{"compound": "Ca2Au6Zn3", "space_group": "R-3c", "method": "r2SCAN", "magnitude of e²qQ/h at the Zn site [MHz]": 14.2, "position of the highest-frequency peak in the zinc NQR spectrum [MHz]": 3.87}